{"compound": "H2 on γ-TiAl(110), Al-terminated, precovered with Cl (11.0 nm⁻²)", "system": "slab cell with a surface area of 1.37 nm²", "method": "rev-vdW-DF2", "remark": "this method missed its lab check on clean surfaces; the surface itself rearranges; the layer rearranges into a lower form than its reference; may include a further rebuilding of the surface; the layer is metastable", "surface binding energy of the adsorbate, Eb (negative if bound) [eV]": -0.06, "coverage-induced change in adsorption energy from the clean surface (positive if weaker) [eV]": -0.01}
{"compound": "monoclinic ZrO2", "space_group": "P21/c", "system": "Ga on Zr's site next to N on O's site, in its lowest form at each charge", "method": "HSE06", "remark": "not checked against measurements", "relaxation volume for q = +2, EF at the VBM [Å3]": 2.4, "charge-state +2 relaxation volume, Fermi level pinned to the conduction band edge [Å3]": 1.2, "strain derivative of the defect formation energy, dE_f/dε, for biaxial tension in the (001) plane, q = +2, EF at the VBM [meV/%]": -72, "dE^f/dε under [100] uniaxial tension, charge state +2, EF = EV [meV/%]": -45}
{"compound": "amorphous Ga-Zn mixed oxide with a molar Ga-to-Zn ratio of 1:5", "system": "O atom (bonded to 4 Zn; 2.71 Å from the defect) at interstitial H (charge -1; as H on metal; nearest metals Zn at 1.6 Å, Zn at 1.8 Å, Zn at 3.1 Å, Zn at 3.2 Å and Ga at 3.3 Å)", "method": "r²SCAN", "remark": "not checked against measurements; a learned potential made the glass; usually not the lowest form at this charge; without the cell's charged background, about 0.2 eV higher per unit of positive charge; with the core hole its sign may differ", "initial-state O 1s core-level shift (CLS) from the mean O binding energy in the defect-free film [eV]": 0.07, "initial-state O 1s core-level shift (CLS) from the same atom's binding energy in the pristine structure [eV]": -0.23}
{"compound": "(111)-oriented Si slab terminated with one H per top atom and then given 5.2 Br-for-H substitutions per nm²", "system": "recoil ejection of SiBr from the surface, kick along the outward normal to the group SiBr as a whole, which has 3 Si-Si bonds to the surface and whose Si lies 2.23 Å below the highest atom, 1.15 nm² cell at 0 K, one trajectory after a recoil of 16.42 eV, the departing fragment being the kicked atoms with any ligands that hung on them, less any that have broken away", "method": "r2SCAN molecular dynamics", "rise of the departing fragment at a time of 82.49 fs [Å]": 3.56, "rise of the departing fragment at a time of 95.69 fs [Å]": 4.00}
{"compound": "alpha-quartz SiO2", "space_group": "P3221", "system": "Al on Si's site next to Sn on Si's site, charge 0, spin 1/2, about C1 symmetry, nucleus: O with 1 Al at 1.82 Å and 1 Sn at 1.98 Å, with the most spin", "method": "HSE06", "remark": "HSE06, which gave the structure, may spread the hole too far", "p-orbital spin population in the atom's PAW sphere [electrons]": 0.609}
{"compound": "gaseous Ti(NH2)3", "system": "name: triamidotitanium", "method": "binary-encounter-Bethe (BEB) theory on Hartree-Fock orbitals with an ωB97M-V threshold", "remark": "not checked against measurements", "total EI cross section (50 eV) [Å²]": 10.9, "total EI cross section (70 eV) [Å²]": 11.6, "total EI cross section (100 eV) [Å²]": 11.5, "total EI cross section (200 eV) [Å²]": 9.35}
{"compound": "the reaction AlH2(N(CH3)3)* → AlH2* + N(CH3)3* on Al/Cu-terminated η2-CuAl(001) (axes b < c < a)", "method": "rev-vdW-DF2", "remark": "this method puts whole depositions too far uphill", "reaction energy E_rxn, non-interacting separate adsorbates [eV]": 0.00}
{"compound": "hexagonal La2O3", "system": "(O_i + O_i) complex, charge -2, at a 6-fold site of O, C1 symmetry, local vibrational mode: the 2nd highest of 6, mostly of atoms other than the defect's O and O", "method": "RPBE at r2SCAN's lattice", "remark": "its lab check passed, but had no case like this", "ω_harm (70-site cell, 1 k-point) [cm^-1]": 584}